{"formula": "Ru in place of one Si atom 5.1 Å below the Si-terminated C49-TiSi2(021) surface", "case": "axes a < c < b", "xc": "RPBE on rescaled rev-vdW-DF2 geometries", "remark": "the same calculation in rev-vdW-DF2 missed its lab check on pure metals; the real surface would probably be partly covered by its own adatoms", "substitutional energy of Ru at the Si site (μ_Ru and μ_Si from the pure solids) [eV]": 0.70}
{"formula": "NiAl(100) slab with one Ti atom substituted at the Ni site 1.4 Å below its Al-terminated surface", "xc": "BEEF-vdW on rescaled rev-vdW-DF2 geometries", "remark": "the same calculation in rev-vdW-DF2 missed its lab check on pure metals; the clean slab may be magnetic; metastable, as a structure with a displaced host atom lies lower", "substitution energy ΔE_sub (Ti source: solid Ti, Ni sink: bulk ferromagnetic Ni) [eV]": 1.18}
{"formula": "substitutional Sc at a top-layer Si site of Co/Si-terminated CoSi2(110)", "xc": "RPBE on rescaled rev-vdW-DF2 geometries", "remark": "the same calculation in rev-vdW-DF2 missed its lab check on pure metals", "substitutional energy of Sc at the Si site (μ_Sc and μ_Si from the pure solids) [eV]": -0.56, "segregation energy relative to the equivalent site 3.8 Å below the surface (negative if this site is favored) [eV]": -0.87}
{"formula": "hexagonal MoSi2(10-11) surface (Si-terminated) containing one Ag-on-Mo point defect at a depth of 2.4 Å", "xc": "rev-vdW-DF2", "remark": "this method missed its lab check on pure metals; metastable, as a structure with a displaced host atom lies lower", "substitutional energy of Ag at the Mo site (μ_Ag and μ_Mo from the pure solids) [eV]": 2.73, "segregation energy relative to the equivalent site 4.6 Å below the surface (negative if this site is favored) [eV]": -0.61}